{"compound": "trigonal Ni3Pd13Te2", "space_group": "P321, trigonal", "method": "r2SCAN meta-GGA", "mass density [g/cc]": 11.04, "E_hull (compound itself excluded from the hull) [meV per atom]": 55, "atomisation energy per atom [eV per atom]": 4.08, "density of states at the Fermi level [per eV per atom]": 0.69}
{"compound": "Au4PCl", "space_group": "P-1", "method": "r2SCAN+rVV10", "volume per atom [Å³ per atom]": 20.8}
{"compound": "tetragonal Li2CrVO4", "space_group": "P4122, tetragonal", "method": "r2SCAN+U", "calculated smallest direct gap [eV]": 1.39}
{"compound": "monoclinic Ba3B16O8", "space_group": "C2, monoclinic", "method": "r2SCAN meta-GGA", "formation energy per atom [eV per atom]": -1.57}